## entrance-channel complex of the gas-phase SiCl(CH₃)(OH)₂ + H₂O → SiCl(OH)₃ + CH₄ protolysis, total electron spin 0
ωB97X-D3(BJ) results
entropy change from the isolated reactants at 298 K and 1 bar: -134.4 J/(mol K)
q_Hirshfeld (first reactant fragment): -0.05 e

## gas-phase pre-insertion complex of IrCl₃ and SiF₂ leading to Ir(SiClF₂)Cl₂, triplet spin state
ωB97X-D3(BJ) results
entropy change from the isolated reactants at 298 K and 1 bar: -166.1 J/(mol K)
q_Hirshfeld (first reactant fragment): -0.27 e
net spin population on the first reactant fragment: 1.89

## intermediate complex in the gas-phase protolytic reaction between W(OH)₃Br₂ and H₂O forming W(OH)₄Br and HBr, doublet, whose only reacting bonds are the old H-O and the new W-O
ωB97X-D3(BJ) results
entropy change from the isolated reactants at 298 K and 1 bar: -149.0 J/(mol K)
q_Hirshfeld (first reactant fragment): -0.14 e
net spin population on the first reactant fragment: 0.98

## product adduct in the gas-phase ligand-exchange reaction of TiF₄ with Ga(CH₃)₃ to give Ti(CH₃)F₃ and Ga(CH₃)₂F, total electron spin 0
ωB97X-D3(BJ) results
entropy change from the isolated reactants at 298 K and 1 bar: -149.1 J/(mol K)
F···Ga separation in the additional bonding contact between the reactants: 1.99 Å
bond order (Mayer) of the additional F···Ga bonding interaction between the reactants: 0.38
q_Hirshfeld (first reactant fragment): -0.25 e

## product complex of the gas-phase ligand exchange Hf(N(CH3)2)3Cp + AlCl3 → Hf(N(CH3)2)2CpCl + Al(N(CH3)2)Cl2, total electron spin 0
ωB97X-D3(BJ) results
entropy change from the isolated reactants at 298 K and 1 bar: -238.2 J/(mol K)
N···Al separation in the additional bonding contact between the reactants: 1.89 Å
bond order (Mayer) of the additional N···Al bonding interaction between the reactants: 0.74
q_Hirshfeld (first reactant fragment): 0.34 e

## an intermediate of the gas-phase protolysis Ru(Me-amd)2(CO)2 + HI → Ru(Me-amd)I(CO)2 + HMe-amd, singlet, whose only reacting bonds are the old Ru-N and the new H-N; HMe-amd: N,N'-dimethylacetamidine, Me-amd: N,N'-dimethylacetamidinate
ωB97X-D3(BJ) results
entropy change from the isolated reactants at 298 K and 1 bar: -162.4 J/(mol K)
q_Hirshfeld (first reactant fragment): 0.51 e

## the product complex of the gas-phase protolysis Rh(CH2CHCH2)(CO)2 + CH3SH → Rh(CH3S)(CO)2 + CH3CHCH2, singlet
ωB97X-D3(BJ) results
entropy change from the isolated reactants at 298 K and 1 bar: -155.5 J/(mol K)
q_Hirshfeld (first reactant fragment): 0.19 e

## reactant complex of the gas-phase ligand exchange Hf(N(CH3)2)3Cp + AlCl3 → Hf(N(CH3)2)3Cl + AlCpCl2, total electron spin 0
ωB97X-D3(BJ) results
entropy change from the isolated reactants at 298 K and 1 bar: -221.4 J/(mol K)
N···Al separation in the additional bonding contact between the reactants: 1.89 Å
bond order (Mayer) of the additional N···Al bonding interaction between the reactants: 0.75
q_Hirshfeld (first reactant fragment): 0.19 e